First-principles data

Ti-doped tetragonal Hf₀.₅Zr₀.₅O₂ (P42/nmc) with 9.38% of the cation sites substituted, fully relaxed Zr₁₅Hf₁₄Ti₃O₆₄ supercell, one special quasi-random structure
functional: r2SCAN
remark: the same calculation in r2SCAN+rVV10 missed its lab check; the tetragonal cell is distorted, and is tetragonal only on average
mean static permittivity (at fixed strain): 42.1
lowest principal static permittivity (at fixed strain): 18.3
middle principal static permittivity (at fixed strain): 38.8
highest principal static permittivity (at fixed strain): 69.1

Ca-substituted polar orthorhombic Hf₀.₅Zr₀.₅O₂ with Ca on 6.25% of cation sites and 3.12% of the O sites vacant to compensate it, one Hf₁₅Zr₁₅Ca₂O₆₂ quasi-random supercell as a single-domain (111) film, equibiaxial strain of +2%, Voigt axes set with 1 on the long axis and 3 on the polarization vector counted from the fluorite structure
functional: LDA
remark: not checked against measurements
elastic constant C11: 320 GPa
elastic constant C22: 373 GPa
elastic constant C33: 378 GPa
elastic constant C23: 127 GPa
elastic constant C13: 106 GPa
elastic constant C12: 131 GPa

magnesia (MgO), H interstitial (Hᵢ), q = -1, no scattering by free electrons or holes
functional: HSE06 (partly with r2SCAN force constants) + T-matrix and Boltzmann transport
remark: the same calculation in r2SCAN missed its lab check on dopants that give free carriers; the defect's scattering is probably a little low
threshold defect concentration (lowering the lattice thermal conductivity at 300 K by 10%): 2.9e+19 cm⁻³
threshold defect concentration (lowering the lattice thermal conductivity at 300 K by 50%): 4.2e+20 cm⁻³

elementary step NH₃(ads) + F(ads) → NH₂(ads) + HF(ads) on the Si-terminated (101̄2) surface of NbSi₂
functional: rev-vdW-DF2
remark: this method missed its lab check
activation barrier from the separately adsorbed reactants: 1.20 eV

gas-phase reaction [SiCl2]2 → 2 SiCl2
functional: ωB97M(2)//PBE0-D3(BJ)
remark: not checked against measurements
dissociation enthalpy at 298 K: 83.2 kJ/mol

amorphous HfO₂ with 6.7 OH groups/nm², C atom (bonded to 3 H and Si; one of 3 alike) of intact adsorbed SiMe3(OMe), adsorbed at an areal density of 0.84/nm²
functional: PBEsol ΔSCF on r2SCAN+rVV10 geometries
remark: not checked against measurements; one small patch, and a learned potential made the glass
core-level C 1s binding-energy shift (relative to C bonded to 3 H and Si in gaseous SiMe3(OMe)): -0.86 eV

gaseous IrBr(CO)3, name: bromotricarbonyliridium
functional: ωB97M-V without VV10//ωB97X-D3(BJ)
dipole moment: 2.59 D

GeSi3 in P-4m2, Li on Ge's site, an ordered alloy
functional: DD-RSH-CAM
remark: unreliable, as a larger cell changes the relaxation energy greatly; this method missed its lab check on levels
relaxation energy (hole capture at charge -1): 0.20 eV
mean phonon energy (hole capture at charge -1): 30 meV

(110) face of silicon in which every outermost atom carries one hydrogen atom, aniline adsorbed, 1.25 nm² supercell
functional: transition-state theory on HSE06-D3(BJ)//r2SCAN+rVV10
remark: not checked against measurements
Arrhenius activation energy of molecular desorption (250 °C): 0.47 eV
log10 of the rate constant of molecular desorption in s⁻¹ (150 °C): 10.9
log10 of the rate constant of molecular desorption in s⁻¹ (250 °C): 12.0
log10 of the rate constant of molecular desorption in s⁻¹ (350 °C): 12.7

α-quartz silicon dioxide in P3₂21, no. 154, B-P pair (B_{Si}–P_{Si}), charge +1, C1 symmetry, local vibrational mode: the 2nd highest of 2, in a phonon gap
functional: r2SCAN
share of the mode's kinetic energy (on an O 1.45 Å from the defect's B): 0.55
share of the mode's kinetic energy (on the defect's B): 0.10
share of the mode's kinetic energy (on a nearby Si): 0.09
share of the mode's kinetic energy (on an O 1.44 Å from the defect's B): 0.08
share of the mode's kinetic energy (on the defect's P): 0.04
share of the mode's kinetic energy (on an O 1.51 Å from the defect's P): 0.04

ZrO₂ in the polar orthorhombic Pca2_1 phase, coherent with the (001) plane of the polar phase at +3% biaxial strain, in its own most stable orientation
functional: LDA
remark: not checked against measurements
shortest edge of the pseudocubic cell: 4.910 Å
middle edge of the pseudocubic cell: 5.167 Å
longest edge of the pseudocubic cell: 5.370 Å

gas-phase reaction SbH2(NEt2) → SbH2(NHEt) + C2H4
functional: CCSD(T)//PBE0-D3(BJ)
remark: not checked against measurements
reaction enthalpy at 298 K: 69.3 kJ/mol

dissociative ionization of gaseous C₃F₃ to CF₂C⁺ + CF + 2e⁻ by electron impact, parent molecule: trifluoropropargyl radical
functional: B2GP-PLYP-D3(BJ)//ωB97X-D3(BJ)
remark: not checked against measurements
thermochemical threshold energy at 0 K: 16.08 eV

first transition state (TS1) along the pathway by which H₃PO₄ breaks the Ga–O bond of Ga(OH)F(H₂O)-OGa(OH)₂(H₂O) (a cluster representing Ga₂O₃) in water, 3 further explicit waters, etchant at 1 mol/L, a path on which the metal first binds the new group; at this point: Ga-O forms and H transfer
functional: ωB97M-V/SMD//B3LYP-D4
Ga-O Wiberg bond order (bond to the leaving group): 0.49
intrinsic atomic orbital charge on the central Ga: 1.40 e
intrinsic atomic orbital charge on the leaving O: -0.82 e
Ga-O Wiberg bond order (forming bond): 0.14

Al(Me-amd)I2 adsorbed on Al-terminated θ-CuAl2(001), Me-amd: N,N'-dimethylacetamidinate
functional: rev-vdW-DF2
shortest bond from adsorbate Al to surface Cu: 2.61 Å
shortest bond from adsorbate Al to surface Al: 2.82 Å
shortest bond from adsorbate N to surface Al: 1.93 Å
shortest bond from adsorbate C to surface Al: 2.14 Å
shortest bond from adsorbate I to surface Al: 2.85 Å
longest Al-N bond length within the adsorbate: 2.00 Å

single adatom of Ru on Mo(110) with one quarter of its top-layer sites taken by Pd
functional: r2SCAN+rVV10
remark: the added element's arrangement is assumed
distance to the nearest Mo atom (at its lowest site): 2.36 Å
height above the clean surface's outermost atom (at its lowest site): 1.63 Å
Bader charge (at its lowest site): -0.51 e
magnitude of its Hirshfeld spin moment (at its lowest site): 0.00 μB

O + P system (two neutral atoms in free space), projectile: O, target: P at rest, energy: lab frame, scattering: classical, potential: repulsive part, state: lowest found
functional: scalar-relativistic r2SCAN
remark: not checked against measurements
nuclear stopping cross section (at 152 eV): 137 eV Å²
nuclear stopping cross section (at 455 eV): 230 eV Å²
nuclear stopping cross section (at 1517 eV): 315 eV Å²
nuclear stopping cross section (at 4550 eV): 375 eV Å²

aluminum nitride (AlN), As-on-N substitution (As_{N}), charge +3, spin 1/2, about C1 symmetry, nucleus: Al with 4 N at 1.87 to 1.97 Å, 3.13 Å from the atom with the most spin
functional: HSE06
quadrupole coupling eQVzz/h of ²⁷Al: 8.46 MHz
field-gradient asymmetry η: 0.17
net spin on the atom (in its Voronoi cell): 0.004 electrons
net s spin on the atom (in its PAW sphere): 0.001 electrons
net p spin on the atom (in its PAW sphere): 0.002 electrons

MoNiP in P-62m, r2SCAN structure
functional: HSE06 + Boltzmann transport with a constant relaxation time
remark: the same calculation in r2SCAN missed its lab check on Hall coefficients for a constant mean free path
ordinary weak-field Hall coefficient at 295 K (negative if electron-like) (field along a): -10.6 ×10⁻¹⁰ m³/C
ordinary weak-field Hall coefficient at 295 K (negative if electron-like) (field along c): -10.0 ×10⁻¹⁰ m³/C
ordinary weak-field Hall coefficient at 295 K (negative if electron-like) (averaged over directions): -10.4 ×10⁻¹⁰ m³/C

interstitial H in a non-crystalline In-Ga-Zn mixed oxide (In:Ga:Zn = 5:1:3 by moles of metal), model 3 (168 atoms/cell), Fermi level at EC, reservoir ½H₂
functional: HSE06
remark: a learned potential made the glass; not checked against measurements
formation energy at the most stable site (charge +1): -1.41 eV
formation energy at the most stable site (charge -1, counting only the hydride at -1): 1.22 eV

(CF₃)₂CHOH → CF₃CHCF₃ + OH (gas phase), parent molecule: hexafluoroisopropanol
functional: PBE0-D3(BJ)//ωB97X-D3(BJ)
remark: not checked against measurements
bond dissociation energy at 0 K: 3.91 eV

the reaction Al(iPr-amd)(CH3)* → Al(CH3)* + iPr-amd* on Cu(111), iPr-amd: N,N'-diisopropylacetamidinate
functional: RPBE//rev-vdW-DF2
remark: this method puts whole depositions too far uphill
reaction energy (each species adsorbed separately): 1.34 eV

sinoite (disilicon dinitride oxide), N vacancy (V_{N}), charge -2, spin 1/2, about C1 symmetry, nucleus: N with 3 Si at 1.70 to 1.80 Å, 3.88 Å from the atom with the most spin
functional: r2SCAN on HSE06 geometries
remark: in a test radical the isotropic part was over 25% off the all-electron value
isotropic ¹⁴N hyperfine coupling a: 28.3 MHz
axial ¹⁴N hyperfine coupling b (A∥ = a + 2b): 1.59 MHz

gallium(III) nitride (GaN), Ga vacancy (V_{Ga}), charge 0, spin 3/2, about C3v symmetry, nucleus: Ga with 4 N at 1.92 to 1.96 Å, 1.92 Å from the atom with the most spin, mean of 6 alike
functional: HSE06
remark: the isotropic part lacks core polarization
isotropic ⁶⁹Ga hyperfine coupling a: -30.8 MHz
axial ⁶⁹Ga hyperfine coupling b (A∥ = a + 2b): -0.37 MHz

InGaZnO₄ (amorphous, low density, 4.75 g/cm³), In atom (bonded to 4 O at 2.00 to 2.08 Å), pristine, quenched model 3
functional: HSE06 on r2SCAN geometries
remark: such values missed their lab check, which had only other elements; a learned potential made the glass; the sign means little, as η is near 1
quadrupole coupling C_Q of ¹¹⁵In: -249 MHz

amorphous ternary oxide containing indium and zinc in a mole ratio of 1 to 1, O atom (bonded to 2 In and 1 Zn; 3.22 Å from the defect) at an O vacancy (charge +2; the missing O was bonded to 2 In and 2 Zn; nearest metals Zn at 2.1 Å, In at 2.3 Å, In at 2.5 Å, Zn at 3.0 Å and Zn at 3.1 Å)
functional: LAK on r2SCAN geometries
remark: such values missed their lab check; a learned potential made the glass
quadrupole coupling C_Q of ¹⁷O: 4.21 MHz

H₂ as a molecular interstitial in an amorphous oxide with cation composition In:Ga = 1:1, averaged over sites adjacent to voids, EF at the CBM, relative to H₂ gas
functional: HSE06
remark: a learned potential made the glass; not checked against measurements
formation energy (charge 0, where H2 stays whole): 0.29 eV

loss of one I atom from adsorbed Al(CH₃)ClI to the surface, forming Al(CH₃)Cl* and I*, on Al-terminated Al₃Ta(110)
functional: rev-vdW-DF2
Al-I distance in the transition state (breaking bond): 4.71 Å
magnitude of the transition state's imaginary frequency (rigid slab): 14 cm-1
net Bader charge on the adsorbate in the transition state: -0.98 e
zero-point correction to the forward barrier: -0.01 eV

aqueous Ge(OH)₃-SiH₃ + HF reaction (Ge–Si cleavage, SiGe cluster model), 3 additional explicit water molecules, 1 M etchant, associative mechanism
functional: LC-ωPBE-D3(BJ)/SMD//B3LYP-D4
remark: this method missed its lab check
Gibbs energy of the reactant complex relative to the separated reactants (25 °C): 25.8 kJ/mol
Gibbs energy of the first intermediate relative to the separated reactants (adduct, 25 °C): 47.3 kJ/mol
Gibbs energy of the second intermediate relative to the separated reactants (with the bond broken and a new group on the center, 25 °C): 182.0 kJ/mol
Gibbs energy of the product complex relative to the separated reactants (25 °C): -0.4 kJ/mol

amorphous 2:1:2 indium-gallium-zinc oxide, O atom (bonded to 1 In, 1 Ga and 2 Zn; 2.98 Å from the defect) at an O vacancy holding one H (charge +1; as H on metal; the missing O was bonded to 1 In, 1 Ga and 1 Zn; nearest metals Ga at 1.6 Å, Zn at 2.0 Å, In at 2.4 Å, Zn at 3.5 Å and Zn at 3.7 Å)
functional: r2SCAN
remark: not checked against measurements; a learned potential made the glass; without the cell's charged background, about 0.2 eV higher per unit of positive charge; with the core hole its sign may differ
initial-state O 1s binding-energy shift (relative to its element's mean in the defect-free film): 0.96 eV
initial-state O 1s binding-energy shift (relative to the same atom without the defect): 0.12 eV

TiP-type HfAs in P6₃/mmc, no. 194, structure optimized with r2SCAN
functional: LAK + Boltzmann transport with a constant relaxation time
remark: the same calculation in r2SCAN missed its lab check on Hall coefficients for a constant mean free path
ordinary weak-field Hall coefficient at 295 K (negative if electron-like) (field along a): -19.4 ×10⁻¹⁰ m³/C
ordinary weak-field Hall coefficient at 295 K (negative if electron-like) (field along c): -7.57 ×10⁻¹⁰ m³/C
ordinary weak-field Hall coefficient at 295 K (negative if electron-like) (averaged over directions): -15.5 ×10⁻¹⁰ m³/C

amorphous 4:1:1 indium-gallium-zinc oxide, H atom (neighbours In at 1.80 Å (which has 4 O), In at 2.36 Å (5 O); nearest O at 2.52 and 2.80 Å) at an O vacancy holding one H (charge +1; as H on metal; the missing O was bonded to 2 In, 1 Ga and 1 Zn; nearest metals In at 2.1 Å, Ga at 2.1 Å, In at 2.2 Å, Zn at 2.4 Å and Zn at 3.4 Å)
functional: LAK on r2SCAN geometries
remark: such values missed their lab check, which had only other elements; a learned potential made the glass
quadrupole coupling C_Q of ²H: 0.052 MHz
field-gradient asymmetry η: 0.10